Calculated properties

Crystal, Symmetry, Method, Formation energy per atom [eV per atom]
ordered Ga0.25Al0.75As0.5Sb0.5, #156, PBE, -0.26
YTaN2F2, #115, SevenNet-0 (machine-learned potential), -2.19